Calculated properties

* ordered Hf0.5Zr0.5O2 in No. 7, (010) surface, 5.1 Å thick film: GGA-PBE E_vac − E_VBM 7.19 eV
* CoNiB2 in Amm2, (010) surface, 7.2 Å film: GGA-PBEsol calculated energy band gap 0.00 eV
* GaInN12Sc4Y6 in No. 12: HSE calculated energy band gap 1.50 eV
* NaSi2 in P4132: GGA-PBEsol average volume per atom 21.4 Å³ per atom
* Al2In2KNa3 in No. 115: PET-MAD-S 1.6 (machine-learned potential) Hill-averaged shear modulus G_H 14.62 GPa, aggregate Young's modulus Y (VRH) 37.10 GPa, highest zone-center phonon frequency of the computed cell 222.2 cm-1, ΔE_mix vs. F-43m Na2InAl and F-43m K2InAl 23.24 meV/atom
* STe2Zn3 in No. 8: PET-MAD-S 1.6 (machine-learned potential) ΔE_f -0.68 eV per atom
* T2-Al2C2Mg, (10-11) surface, 5.2 Å thick film: HSE06@PBE calculated energy band gap 2.01 eV
* CoNi2Si2Ti in No. 26, neutral silicon vacancy (next to 1 Co, 4 Ni and 4 Ti), 24-site supercell: LDA mean density of states in a window of roughly ±0.4 eV centred on E_F 0.809 states/eV per atom
* AlCl3 in No. 12, two-dimensional crystal, number of layers: 3: HSE EA 2.08 eV
* tetrataenite (FeNi), (110) surface, 5.2 Å thick film: LDA (remark: doubtful: it includes the strain energy of another functional's geometry) γ_surf 3.06 J/m²
* Au2O3 in Fdd2: GGA-PBE calculated energy band gap 0.95 eV
* WGeSi in I4mm: rev-vdW-DF2 (remark: doubtful: it includes the strain energy of another functional's geometry) ΔE_f -0.09 eV per atom